With a mean-field microkinetic model on r2SCAN+rVV10//rev-vdW-DF2 (worse than guessing on published processes), we obtain for thermal ALD of Mo on Mo(321) using MoCl4 and B2H6 (doses: 10 Pa for 2 s then 100 Pa for 10 s, with 5 s purges) (remark: this model missed its lab check; every site acts as a step edge in the model; saturation is unsure, as dense layers rebuild the surface; self-limited growth, with solid MoB favoured) a net growth per cycle of molybdenum at a deposition temperature of 400 °C of 7.6 atoms/nm².
With harmonic transition-state theory on rev-vdW-DF2, we obtain for the dissociation of adsorbed SiCl3I into adsorbed SiCl2I and Cl on the Ni/Si-terminated NiSi(111) surface (remark: this method missed its lab check on barriers) a 200 °C forward rate constant, log10(k/s⁻¹) of 6.4, a 300 °C forward rate constant, log10(k/s⁻¹) of 7.7, a 400 °C forward rate constant, log10(k/s⁻¹) of 8.5, a common logarithm of the rate constant of the back reaction in s⁻¹ per site, at 300 °C and unit coverages of -6.8 and a base-10 logarithm of the reactive sticking coefficient at 300 °C of -4.4.
With HSE, we obtain for Tc_{In} in bixbyite In2O3 [Ia-3, no. 206] (in its lowest form at each charge) (remark: the supercell may bias an open shell's anisotropy; its two charges lie on unlike sites or axes; not checked against measurements) a (+2/+1) charge transition level above the VBM at -1.5% hydrostatic volume change of 1.227 eV, a (+2/+1) charge transition level above the VBM at +1.5% hydrostatic volume change of 1.267 eV, a (+2/+1) transition level above the valence band maximum under -2% biaxial (001) in-plane strain, for the lowest-energy orientation of 1.209 eV, a (+2/+1) transition level above the valence band maximum under +2% biaxial (001) in-plane strain, for the lowest-energy orientation of 1.270 eV, a Fermi level above E_V at which the stable charge state changes between +2 and +1, for the lowest-energy defect orientation at -1% strain under uniaxial stress along [110] of 1.234 eV and a Fermi level above E_V at which the stable charge state changes between +2 and +1, for the lowest-energy defect orientation at +1% strain under uniaxial stress along [110] of 1.245 eV.
With RPBE on r2SCAN geometries, we obtain for Re on Ru's site in amorphous Ru50Ta50 (mean over sites) (remark: not checked against measurements; a learned potential made the glass; only 2 sites gave a value; sites were chosen for an easy hop of the host's atom) an impurity–vacancy binding energy with a neighboring V_Ru (positive values mean attraction) of -0.20 eV and a hopping barrier to a neighbouring vacant Ru site of 0.62 eV.
With PBEsol ΔSCF on r2SCAN+rVV10 geometries, we obtain for an O atom (in C6H19BHfN3O2; bonded to B and Hf; accepting an H bond from O) of the adsorbed product of the step B-O-H* + Hf(NMe2)4 → B-O-Hf(NMe2)3* + HNMe2 (earlier: BCl3 binds at O-H and loses Cl as HCl, then H2O replaces the grafted group's Cl with OH, releasing HCl (twice)) on (101) face of alpha-cristobalite SiO2 carrying 4.9 hydroxyls per square nanometre as single silanols (coverage 0.61 per nm²) (remark: not checked against measurements; the product may have lower forms) an O 1s BE shift from O with 2 bonded H neighbors in H2O vapor of -3.02 eV.
Calculations on Cl on N's site in a stack of amorphous HfO2 between TiN(001) electrodes with 5.2 more O per nm² (in the electrode's outer plane at interface 1, at a site bonded to 1 Hf + 5 Ti, 8.6×10¹³ per cm²) with GGA-PBEsol (remark: one site in one model; includes another atom's leaving its site) yield a Q_Bader(Cl) of -0.71 e.
With scalar-relativistic r2SCAN, we obtain for an isolated pair of neutral As and Pt atoms (lowest electronic state found, spin-unrestricted) a net number of unpaired spins at a separation of 1.4 Å of 1, a net number of unpaired spins at a separation of 1.5 Å of 1, a net number of unpaired spins at a separation of 1.6 Å of 1, a net number of unpaired spins at a separation of 1.8 Å of 1 and a net number of unpaired spins at a separation of 2 Å of 1.
With binary-encounter-Bethe (BEB) theory on Hartree-Fock orbitals with an ωB97M-V threshold, we obtain for gaseous SbH2(SMe) (name: dihydrido(methanethiolato)antimony) (remark: not checked against measurements) a total electron-impact ionization cross section at 10 eV of 0.312 Å², a total electron-impact ionization cross section at 12 eV of 1.32 Å², a total electron-impact ionization cross section at 15 eV of 3.17 Å², a total electron-impact ionization cross section at 20 eV of 6.13 Å², a total electron-impact ionization cross section at 30 eV of 9.85 Å² and a total electron-impact ionization cross section at 50 eV of 12.2 Å².
With ωB97M-V/C-PCM//B3LYP-D4, we obtain for acid-mediated hydrolysis of the boron–fluorine bond of the [B(OH)F2–F]⁻ ion by H3O⁺ in aqueous medium (3 further explicit waters, etchant at 1 mol/L, dissociative path) (remark: this method missed its lab check; rough, as its top isn't a saddle) a ΔG‡(25 °C, largest rise from reactants or any earlier minimum) of 60.9 kJ mol⁻¹ and a common logarithm of the transition-state theory (TST) rate per bond per second in 1 molar etchant at 25 °C of 2.1.
With ωB97M-V//ωB97X-D3(BJ), we obtain for the gas-phase dissociation InClBr2⁺ → InClBr + Br⁺ (remark: not checked against measurements) a D(0 K) of 4.50 eV.
With HSE06 on r2SCAN geometries, we obtain for an O atom (bonded to 3 In at 2.00 to 2.10 Å) in InGaZnO4 (amorphous, low density, 5.53 g/cm³) (defect-free, quenched sample 3) (remark: such values missed their lab check; a learned potential made the glass) a nuclear quadrupole coupling constant C_Q of ¹⁷O of 6.49 MHz.
Calculations on (N_O + H) near the a-SiO2/a-InGaZnO4 interface (model 2) (1.5 Å into the amorphous InGaZnO4 from interface 1) with HSE (remark: one site in one model; shallow levels aren't counted; the passivant doesn't stay bonded at the defect; a nearby site is lower; a lower state of another sort isn't counted; includes a wider rearrangement of the stack; its depth differs with its charge) yield an equilibrium trap charge state with E_F at E_v of a-InGaZnO4 of 4 e and a stable charge state with the Fermi level at the conduction band minimum of a-InGaZnO4 of 0.00 e.
With r2SCAN on r2SCAN+rVV10 geometries, we obtain for a C atom (bonded to O and Co; one of 2 alike) of intact adsorbed CoCp(CO)2 on a-Al2O3 (7.2 OH/nm²) (coverage 0.90 per nm²) (remark: one small patch, and a learned potential made the glass; the surface is metastable, as it has a lower form) a Bader atomic charge q(C) in the electronic ground state of 0.98 e, a final-state partial charge on C from Bader analysis, including the charge of the core hole of 0.42 e, an adsorbate Bader electron gain in the core-hole state (overstates charge transfer) of 0.08 and a highest minus lowest initial-state C 1s core-level shift (CLS) among like atoms of 0.31 eV.
Calculations on c-CH2CH2CH2CH2CH2CH2CHCH on IrAl(110) with mixed Al/Ir termination with rev-vdW-DF2 (remark: this method missed its lab check) yield a ΔE_ads (negative for stable adsorption) of -1.60 eV and a formation energy relative to CH4(g) and H2(g) of 5.26 eV.
Calculations on C substituting for Se in free-standing monolayer 1T-PtSe2 with dielectric-dependent range-separated hybrid r2SCAN (remark: such values missed their lab check) yield a (0/+1) defect level above the top of the valence band of 0.18 eV, a (0/+1) defect level below the bottom of the conduction band of 2.30 eV, a defect level ε(+1/0) with respect to the vacuum level of -6.27 eV, a (−1/0) defect level above the top of the valence band of 2.15 eV, a (−1/0) defect level below the bottom of the conduction band of 0.33 eV and a defect level ε(0/-1) with respect to the vacuum level of -4.29 eV.
Calculations on TaPd2 [Immm, no. 71] (r2SCAN structure, axes a < b < c) with HSE06 + Boltzmann transport with a constant relaxation time (remark: the same calculation in r2SCAN missed its lab check on Hall coefficients for a constant mean free path; the mean Hall coefficient's sign depends on the scattering that is assumed; so anisotropic that a polycrystal's value can lie far from the mean) yield a 295 K ordinary Hall coeff. (low field, B along a, − for electrons, + for holes) of 0.529 ×10⁻¹⁰ m³/C, an ordinary low-field Hall coefficient R_H for B ∥ b at 295 K (negative for electrons) of -1.03 ×10⁻¹⁰ m³/C, a 295 K low-field ordinary Hall coefficient (B along c, electrons negative, holes positive) of 0.766 ×10⁻¹⁰ m³/C and a direction-averaged initial slope dρ_H/dB of the ordinary Hall resistivity at 295 K (negative if electron-like) of 0.090 ×10⁻¹⁰ m³/C.
Calculations on an O vacancy in an W(110)–m-HfO2(010)–W(110) sandwich containing 5.6 surplus O atoms per nm² (3.9 Å from the electrode's outer plane at interface 1, in the monoclinic HfO2, at a site bonded to 3 Hf, 9.4×10¹³ per cm²) with r²SCAN (remark: one site in one model) yield a Bader charge transfer from defect to electrode, in electrons gained by the electrode of 1.06 and a minimum Hf–Hf separation across the vacancy of 3.81 Å.
With PBE0-D3(BJ)//ωB97X-D3(BJ), we obtain for the gas-phase dissociative electron attachment e⁻ + MoCl4(NEt2) → MoCl4⁻ + NEt2 (remark: not checked against measurements) a thermodynamic energy threshold E_thr at 0 K of -0.89 eV.
Calculations on the gas-phase dissociative ionization e⁻ + TiMeF → TiMe⁺ + F + 2 e⁻ with r2SCAN-D4//ωB97X-D3(BJ) (remark: not checked against measurements) yield a thermodynamic energy threshold E_thr at 0 K of 12.99 eV.
With scalar-relativistic r2SCAN, we obtain for a neutral F atom interacting with a second neutral F atom in vacuum (lowest electronic state found) a HOMO level at 1.3 Å separation of -9.40 eV.
Calculations on adsorbed CO on NiAl(110) (mixed Al/Ni termination, Al(CH3) precoverage 5.3 nm⁻²) (0.94 nm² cell) with rev-vdW-DF2 yield a Bader charge on the adsorbate (net) of -0.32 e, a ΔΦ_ads of 0.11 eV and a highest unscaled harmonic adsorbate frequency ω_max of 1931 cm-1.
Calculations on gaseous n-C4F9 (name: nonafluorobutyl radical) with binary-encounter-Bethe (BEB) theory on Hartree-Fock orbitals with an ωB97M-V threshold (remark: not checked against measurements) yield a total electron-impact ionization cross section at 100 eV of 13.0 Å², a total electron-impact ionization cross section at 200 eV of 12.5 Å², a total electron-impact ionization cross section at 500 eV of 8.55 Å² and a total electron-impact ionization cross section at 1000 eV of 5.52 Å².
With r2SCAN+rVV10, we obtain for held-flat layered hexagonal Al0.83Sc0.17N with 12.5% O substituting on the anion sublattice and 4.17% charge-compensating vacancies on the cation sublattice (stress-free, one quasi-random Al38Sc8N42O6 cell) a mean Bader charge on Al atoms of 2.52 e, a mean Bader charge on Sc atoms of 1.90 e, a mean Bader charge on N atoms of -2.40 e and a mean Bader charge on O atoms of -1.71 e.
Calculations on the gas-phase reaction Ti(NEt2)(OMe)3 → Ti(NHEt)(OMe)3 + C2H4 with r2SCAN-D4//PBE0-D3(BJ) (remark: not checked against measurements) yield a ΔH^‡(298 K), single step of 261.6 kJ mol⁻¹.
With r2SCAN + Kubo-Greenwood on PBEsol geometries, we obtain for randomly placed Ni vacancies in Ni2Si [Pnma, no. 62] (6.2 per 100 lattice sites, or 9% of the Ni sites, atoms at rest, averaged over directions) (remark: not checked against measurements) a residual resistivity ρ_0 of 58.5 μΩ·cm and a residual electrical resistivity normalized by defect concentration of 9.4 μΩ cm per % of sites.
With RPBE//r2SCAN+rVV10, we obtain for the etch step F2(g) → F (on a further Ge) + F (on its neighbour Ge and a further Ge), with the surface's Ge-Ge parted (the first reaction of F2 near the Si-Ge back bond of (*Ge)(*Si)SiF2; once the site has reacted with 1 F2) on Si0.5Ge0.5(100)-(2×1), with one F on each dimer atom (at a site where one Si atom starts bonded to F at 1.59, F at 1.59, Si at 2.34, Ge at 2.38 Å, 1.22 nm² cell) (remark: r2SCAN+rVV10 missed its lab check on barriers; another bond may react more easily; one random arrangement of the alloy; the saddle may be that of another motion) an intrinsic barrier from the adsorbed state of 0.09 eV, a transition-state energy vs. reactants at infinite separation of 0.28 eV, an activation barrier in the reverse direction of 4.14 eV and a maximum energy climb along the reaction path, from any state to a later one of 0.28 eV.
With PW6B95-D3(BJ)//ωB97X-D3(BJ), we obtain for the gas-phase silylation Rh(CH2CHCHCH2)Cp + SiH4 → Rh(CH2CHCHCH2)(SiH3) + CpH (remark: not checked against measurements) an enthalpy change from reactants to products at 298 K of 188.1 kJ mol⁻¹.
Calculations on gaseous NiCl2(AsH3) with PBE0-D3(BJ) yield a broken-symmetry singlet–triplet energy difference, E(BS singlet) − E(triplet) of 36.0 kJ mol⁻¹.
Calculations on antipolar o-ZrO2 (Pbca) with 6.25% Y cation substitution compensated by 1.56% vacancies on the O sublattice (stress-free, one quasi-random Zr30Y2O63 cell) with r²SCAN (remark: not checked against measurements) yield an energy relative to the polar orthorhombic Pca2_1 phase of -5.2 meV per formula unit.
Calculations on ZrCuSi2 [P4/nmm, no. 129] (r2SCAN structure) with LAK + Boltzmann transport with a constant mean free path (remark: the same calculation in r2SCAN missed its lab check) yield a 295 K ordinary Hall coeff. (low field, B along a, − for electrons, + for holes) of 6.63 ×10⁻¹⁰ m³/C, a 295 K low-field ordinary Hall coefficient (B along c, electrons negative, holes positive) of 1.67 ×10⁻¹⁰ m³/C and a direction-averaged initial slope dρ_H/dB of the ordinary Hall resistivity at 295 K (negative if electron-like) of 4.98 ×10⁻¹⁰ m³/C.
Calculations on an F atom (bonded to Hf of the surface) of reacted hexafluorobutadiene (split into C4F5 (on Hf and O) and F (on Hf)) on bare monoclinic HfO2(-111) (coverage 0.76 per nm²) with PBEsol ΔSCF on r2SCAN+rVV10 geometries (remark: its lab check passed, but had no case like this; other products may be lower) yield an E_B(F 1s) (adsorbate-free surface E_vac = 0, calibrated to one experimental line) of 688.81 eV.
With HSE, we obtain for interstitial Ta in β-Si3N4 [P63/m] (in its lowest form at each charge) (remark: not checked against measurements) a (+1/+2) defect level above the top of the valence band of 3.12 eV, a dε(+2/+1)/dP, referenced to the VBM of -1 meV/GPa and a d[E_C − ε(+2/+1)]/dP of 15 meV/GPa.